Simulation summary

Q: What does DFT-HSE06 give for iron at an interstitial site in low quartz (silicon(IV) oxide) (total spin moment of 3 μB in the -1 charge state and 2 μB in the -2 charge state, with a metastable structure in the -2 charge state) (remark: one vibration describes it poorly; from an extrapolated curve; such values missed their lab check)?
A: The Huang–Rhys factor on the q = -2 potential energy surface, starting from the q = -1 structure is 87.

Task: estimate the DD-r2SCAN result for a vacant aluminum site in corundum (aluminum(III) oxide) (total spin moment of 2 μB in the +1 charge state and 3 μB in the 0 charge state, with a metastable structure in the 0 charge state) (remark: one vibration describes it poorly; such values missed their lab check).
Answer: Huang–Rhys factor on the q = +1 potential energy surface, starting from the q = 0 structure 12, 1D effective phonon energy ħΩ, charge +1, +1/0 CCD 110 meV, Huang–Rhys factor on the q = 0 potential energy surface, starting from the q = +1 structure 110, 1D effective phonon energy ħΩ, charge 0, +1/0 CCD 47 meV and full width at half maximum of the emission band at 0 K for electron capture at charge +1 1.36 eV